orthorhombic Cd3CS (Pmmm), cell parameters taken from Cd3CSe | DFT-PBE | mean distance to the nearest neighbour 2.402 Å | mean distance from the S site to its 4 nearest neighbours 2.712 Å
cubic nickel monosilicide (P2_13), cell parameters taken from RuSi | DFT-PBE | mean distance to the nearest neighbour 2.387 Å | mean distance from the Ni site to its 13 nearest neighbours 2.709 Å
In3GaTe2Se2 (F222), +2% uniaxial strain along [001], other dimensions held | DFT-r2SCAN | mean distance to the nearest neighbour 2.893 Å | shortest distance from In to its first shell of neighbours 2.626 Å | longest distance from In to its first shell of neighbours 3.592 Å
Sn3S2Se4, isolated sheet, in-plane ε_xx = ε_yy = +1.6% | DFT-PBEsol | mean distance to the nearest neighbour 2.651 Å | height between the outermost atoms 3.196 Å | shortest distance from Se to its first shell of neighbours 2.697 Å | longest distance from Se to its first shell of neighbours 2.732 Å
hexagonal barium nonahydridorhenate (P6_3/mmc), cell parameters taken from SrReH9 | DFT-PBE | mean distance to the nearest neighbour 1.774 Å | mean distance from the Ba site to its 18 nearest neighbours 2.720 Å
cubic MgCdAl4O8 (F-43m), cell parameters taken from MgZnAl4O8 | DFT-PBEsol | mean distance to the nearest neighbour 1.909 Å | mean distance from the Cd site to its 4 nearest neighbours 2.030 Å
GaTe, sheet, +2% uniaxial strain in its plane, at right angles to a shortest lattice vector | DFT-PBEsol | mean distance to the nearest neighbour 2.553 Å | height between the outermost atoms 4.960 Å | shortest distance from Te to its first shell of neighbours 2.669 Å | longest distance from Te to its first shell of neighbours 2.682 Å | transverse strain in the plane -0.397 %
Mg2SnSe6S, isolated sheet | DFT-PBE | mean distance to the nearest neighbour 2.525 Å | height between the outermost atoms 3.791 Å | lattice constant a 6.988 Å | mean distance from the Sn site to its 4 nearest neighbours 2.533 Å
cubic SZO (Pm-3m), cell parameters taken from SrTiO3 | DFT-PBEsol | mean distance to the nearest neighbour 2.109 Å | mean distance from the Zr site to its 6 nearest neighbours 1.948 Å
hexagonal AgLiO (P6_3/mmc), cell parameters taken from NaLiO | DFT-PBE | mean distance to the nearest neighbour 2.139 Å | mean distance from the Ag site to its 12 nearest neighbours 2.566 Å
monoclinic Hf3VAlSi3 (Pm), +3.6% uniaxial deformation along [010], cell otherwise fixed | DFT-PBEsol | mean distance to the nearest neighbour 2.580 Å | shortest distance from V to its first shell of neighbours 2.588 Å | longest distance from V to its first shell of neighbours 2.780 Å
monoclinic Ta2Nb4AsP5 (Cm), +2% uniaxial deformation along [010], cell otherwise fixed | DFT-r2SCAN | mean distance to the nearest neighbour 2.555 Å | shortest distance from Ta to its first shell of neighbours 2.546 Å | longest distance from Ta to its first shell of neighbours 2.624 Å
trigonal NbSiC2 (P3m1), cell parameters taken from TiSiC2 | DFT-PBE | mean distance to the nearest neighbour 1.940 Å | mean distance from the Nb site to its 4 nearest neighbours 2.043 Å
orthorhombic SnPbGe2 (Pmm2), sheared by +4.5% between the [010] and [100] axes | DFT-PBEsol | mean distance to the nearest neighbour 2.616 Å | shortest distance from Pb to its first shell of neighbours 2.722 Å | longest distance from Pb to its first shell of neighbours 2.868 Å
InPO4 (Pnma), +2.4% uniaxial strain along [010], other dimensions held | DFT-r2SCAN | mean distance to the nearest neighbour 1.623 Å | shortest distance from In to its first shell of neighbours 2.059 Å | longest distance from In to its first shell of neighbours 2.319 Å
hexagonal LaNi2 (P6/mmm), cell parameters taken from LaAg2 | DFT-PBEsol | mean distance to the nearest neighbour 2.932 Å | mean distance from the Ni site to its 3 nearest neighbours 2.757 Å
orthorhombic AuTe2I (Pmma), -2.4% uniaxial deformation along [010], cell otherwise fixed | DFT-r2SCAN | mean distance to the nearest neighbour 2.873 Å | shortest distance from Au to its first shell of neighbours 2.693 Å | longest distance from Au to its first shell of neighbours 2.693 Å
SrCaHf2O6 (P4/mmm), on the lattice of SrCaTi2O6 | DFT-PBE | mean distance to the nearest neighbour 2.117 Å | mean distance from the Hf site to its 6 nearest neighbours 1.957 Å
orthorhombic WMnO4 (Cmmm), cell parameters taken from CrMnO4 | DFT-PBEsol | mean distance to the nearest neighbour 1.833 Å | mean distance from the W site to its 6 nearest neighbours 1.924 Å
trigonal InAl5N6 (P3m1), sheared by +5.4% between the [0001] and [11-20] axes | DFT-PBEsol | mean distance to the nearest neighbour 1.907 Å | shortest distance from N to its first shell of neighbours 1.877 Å | longest distance from N to its first shell of neighbours 2.065 Å
orthorhombic Al4O5 (Cmcm), cell parameters taken from Fe4O5 | DFT-PBEsol | mean distance to the nearest neighbour 1.854 Å | mean distance from the Al site to its 6 nearest neighbours 2.055 Å
rhombohedral Sc2GaAlO6 (R3), sheared by +0.75% between the [0001] and [1-100] axes | DFT-PBEsol | mean distance to the nearest neighbour 1.944 Å | shortest distance from Ga to its first shell of neighbours 1.947 Å | longest distance from Ga to its first shell of neighbours 2.092 Å
monoclinic Y6TaNbO14 (C2/m), +1.5% biaxial (010) strain at constant perpendicular cell length | DFT-PBE | mean distance to the nearest neighbour 2.113 Å | shortest distance from Y to its first shell of neighbours 2.205 Å | longest distance from Y to its first shell of neighbours 2.637 Å
monoclinic TiPtPd2Si4 (Pm), -3% uniaxial deformation along [010], cell otherwise fixed | DFT-PBEsol | mean distance to the nearest neighbour 2.444 Å | shortest distance from Si to its first shell of neighbours 2.410 Å | longest distance from Si to its first shell of neighbours 2.663 Å
rhombohedral Ga2InAl2N5 (R3m), +2% biaxial (0001) strain at constant perpendicular cell length | DFT (LDA) | mean distance to the nearest neighbour 2.109 Å | shortest distance from In to its first shell of neighbours 2.265 Å | longest distance from In to its first shell of neighbours 2.272 Å
trigonal NbVC (P3m1), +4.5% biaxial (11-20) strain at constant perpendicular cell length | DFT-PBEsol | mean distance to the nearest neighbour 2.098 Å | shortest distance from C to its first shell of neighbours 2.051 Å | longest distance from C to its first shell of neighbours 2.232 Å
hexagonal Ru9Rh (P-6m2), -3% biaxial (0001) strain at constant perpendicular cell length | DFT-r2SCAN | mean distance to the nearest neighbour 2.609 Å | shortest distance from Ru to its first shell of neighbours 2.594 Å | longest distance from Ru to its first shell of neighbours 2.653 Å
rhombohedral InGa4N5 (R3m), +3% biaxial (0001) strain at constant perpendicular cell length | DFT (LDA) | mean distance to the nearest neighbour 1.963 Å | shortest distance from In to its first shell of neighbours 2.093 Å | longest distance from In to its first shell of neighbours 2.176 Å
rhombohedral Al2AsSb (R3m), sheared by +6.75% between the [1-100] and [0001] axes | DFT-PBE | mean distance to the nearest neighbour 2.537 Å | shortest distance from Sb to its first shell of neighbours 2.627 Å | longest distance from Sb to its first shell of neighbours 2.691 Å
monoclinic Mn3WP2As2 (Pm), +3.6% biaxial (001) strain at constant perpendicular cell length | DFT-PBEsol | mean distance to the nearest neighbour 2.374 Å | shortest distance from As to its first shell of neighbours 2.371 Å | longest distance from As to its first shell of neighbours 2.900 Å
monoclinic Na2CoRuO4 (C2/m), +2.4% biaxial (100) strain at constant perpendicular cell length | DFT-PBE | mean distance to the nearest neighbour 2.151 Å | shortest distance from Co to its first shell of neighbours 2.118 Å | longest distance from Co to its first shell of neighbours 2.184 Å
α-NiS (P63/mmc), +1.2% shear strain between [11-20] and [1-100] | DFT-PBE | mean distance to the nearest neighbour 2.368 Å | shortest distance from S to its first shell of neighbours 2.368 Å | longest distance from S to its first shell of neighbours 2.387 Å